Simulation summary

| crystal | symmetry | system | functional | remark | result | experiment |
|---|---|---|---|---|---|---|
| Hg3Mg5S5Se3 | P3m1, trigonal | - | r2SCAN | - | formation energy -1.08 eV per atom | - |
| Au2HgGeTe4 | I-42m, tetragonal | - | PBEsol | without LO-TO splitting | highest zone-center phonon 202 cm⁻¹ | - |
| Mg3HfZr2Ir3In3 | Imm2, orthorhombic | - | PBEsol | - | volume 17.6 Å³ per atom | - |
| BaCaW2O8 | I-4m2, tetragonal | - | HSE06 | without LO-TO splitting | highest zone-center phonon 1002 cm⁻¹ | - |
| CdPdAu6 | I4/mmm, tetragonal | - | r2SCAN+SOC | - | calculated band gap 0.00 eV | - |
| PtS (platinum(II) sulfide) | P42/m, tetragonal | - | TASK | - | calculated band gap 0.60 eV | PtS (tetragonal, B17, P42/mmc): band gap 0.64 eV (polycrystal, thermal gap, p-type) |
| Zr3AgZn2 | P4/mmm | -0.8% biaxial strain in the (001) plane | HSE06 | - | volume 19.0 Å³ per atom | - |
| CsRbN3I | P4212 | - | r2SCAN | - | mean electronic relative permittivity 2.775; long-wavelength refractive index (mean over directions) 1.666; birefringence (extraordinary less ordinary index) -0.111 | - |